Simulation summary

Mg6RhAg5 [Immm] by r²SCAN -> incompressibility 77 GPa
InPSeS3 [P1] by r2SCAN+SOC -> r²SCAN bandgap including SOC 2.45 eV
V3Zn [Cmmm] by r²SCAN -> ⟨ε2^inter⟩ (800–2500 nm) 48
SrLa2YIr [P4/mmm] by r²SCAN -> volume-normalized absorption cross section of a small nanosphere in water (400–700 nm) 22 μm²/μm³, volume-normalized absorption cross section of a small nanosphere in water (700–1350 nm) 7.5 μm²/μm³
Cs2CrI4 [I4/mmm] by r2SCAN+U+rVV10 -> Cr 3d projected DOS at the Fermi level (states/eV per Cr atom) 0.43, I 5p projected DOS at the Fermi level (states/eV per I atom) 0.067
FeRhAl2 [P4/mmm] by r²SCAN -> cell volume per atom 13 Å³/atom
full-Heusler Li2TlBi by r²SCAN -> Eg (r2SCAN, no SOC) 0.12 eV
Y6Rh2Au [Immm] by r²SCAN -> electronic DOS at the Fermi energy 0.94 per eV per atom
Sr3Tl2Pb [Cmmm] by r²SCAN -> zz component of the Tl electric-field-gradient tensor in its principal axis system 2.23 ×10²¹ V/m², ηQ(Tl) 0.86, zz component of the Pb electric-field-gradient tensor in its principal axis system 22.0 ×10²¹ V/m², ηQ(Pb) 0.06
Y2AlSnC [P4/mmm] by r²SCAN -> L* (CIELAB colour) 76, a* 2, b* coordinate in CIELAB colour space 2, chroma in the CIE L*a*b* colour space 3
Tl4UO5 [I4/m] by r2SCAN shifted to the HSE06 gap -> calculated optical absorption onset relative to Eg 0.46 eV, direct-transition absorption onset at α = 10 × 10⁴ cm⁻¹ 3.83 eV, 589 nm absorption coefficient due to k-conserving transitions 0.00 per μm, ideal solar cell efficiency η (thickness L = 0.5 μm, direct absorption) 4.1 %
Al2P4S13 [P-1] by r2SCAN+rVV10 -> modulus of rigidity 10.5 GPa, elastic modulus (E) 26.3 GPa, ν 0.26, density 2.24 g/cc, inverse volume compressibility 15.4 GPa, A^U 8.0
La2YPt2 [P4/mbm] by r²SCAN -> reflectance dip wavelength 390 nm, dip reflectance 42 %
Rb2ZnSe2 [Ibam] by r2SCAN+rVV10 shifted to the HSE06 gap -> refractive index extrapolated to infinite wavelength 2.05, ε∞ 4.19, n(589 nm) 2.14, long-wavelength refractive-index anisotropy 0.085, birefringence at a wavelength of 589 nm 0.097, Abbe number Vd 14
Mn (manganese) [R3c] by r²SCAN -> product of resistivity and electron mean free path along the least favourable axis 51.7 ×10⁻¹⁶ Ω m²
Sc2Hf3N4 [P-3m1] by r²SCAN (remark: metallic, and in good metals electrons carry most of the heat) -> electronic thermal conductivity from the Wiedemann–Franz law at 300 K 13 W/mK, Pugh's ratio B/G 1.47, longitudinal acoustic velocity 6.42 km s⁻¹, speed of sound (transverse waves) 3.84 km s⁻¹, average sound velocity 4.24 km s⁻¹, Debye temperature (ΘD) 541 K, minimal lattice thermal conductivity (k_min) 1.4 W/mK
La3CoTe [Pnma] by r2SCAN+rVV10 -> total magnetic moment per atom 0.0 μB per atom
C22H16AgN2O8S8 [P-1] by r2SCAN+rVV10 -> Ag 4d PDOS per atom integrated over occupied states 9.7, occupied Ag 4d band centre relative to EF -4.58 eV, C 2p PDOS per atom integrated over occupied states 2.4, occupied C 2p band centre relative to EF -6.79 eV, O 2p PDOS per atom integrated over occupied states 4.0, occupied O 2p band centre relative to EF -6.47 eV
KAgHfSe2S [P21/m] by r2SCAN+rVV10 -> me* 0.64 mₑ
ZrTi2Ta [P4/mmm] by r²SCAN -> DOS at the Fermi level (SOC included) 0.94 per eV per atom, cohesive energy per atom with spin-orbit coupling (SOC) 5.55 eV/atom
PbIn2Br2Cl2 [C2/m] by r2SCAN+rVV10 -> mean Bader effective charge QB of Pb 1.26 e, mean Bader effective charge QB of In 0.75 e, mean Bader effective charge QB of Br -0.66 e, mean Bader effective charge QB of Cl -0.73 e
NiIr2Zn [C2/m] by r²SCAN -> interband contribution to ε2 at 3 eV 15, interband contribution to ε2 at 5 eV 6.4
LiPuBe2H8 [P-3] by r²SCAN -> cell volume per atom 9 Å³/atom
Mn2ScSe3 [C2/m] by r²SCAN -> mean Bader effective charge QB of Mn 1.08 e, mean Bader effective charge QB of Sc 1.63 e, mean Bader effective charge QB of Se -1.26 e